## (101) surface of α-cristobalite SiO2 with a single-silanol density of 4.9 nm⁻², surface O atom (bonded to H and Si, and to Fe of the adsorbate; level with the adsorbate-free surface's top heavy atom) beside the adsorbed product of the step O-Fe(C5H5)* + O3 → O-Fe(C5H5O3)* (earlier: FeCp2 binds at O-H and loses Cp as CpH), coverage 0.61 per nm²
r²SCAN ΔSCF on r²SCAN+rVV10 geometries results
remark: its lab check passed, but had no case like this; the product may have lower forms
O 1s CLS in the initial-state approximation, relative to the substrate peak: 1.28 eV

## hydroxylated h-La2O3(0001) with 10.0 OH nm⁻², surface O atom (bonded to 2 La, and to Zr of the adsorbate; 0.2 Å below the adsorbate-free surface's top heavy atom; one of 2 alike) beside the adsorbed product of the step O-H* + O-Zr(NEtMe)3* → (O)2Zr(NEtMe)2* + HNEtMe (earlier: Zr(NEtMe)4 binds at O-H and loses NEtMe as HNEtMe), coverage 0.83 per nm²
r²SCAN ΔSCF on r²SCAN+rVV10 geometries results
remark: its lab check passed, but had no case like this; one of several forms of this termination; the surface is metastable, as it has a lower form; the substrate's O line converged slowly; the product may have lower forms
O 1s CLS in the initial-state approximation, relative to the substrate peak: 0.14 eV